{"formula": "La2Ag3Sn6", "sg": "Cmcm", "xc": "r²SCAN", "resistivity times mean free path along worst axis [×10⁻¹⁶ Ω m²]": 41.0}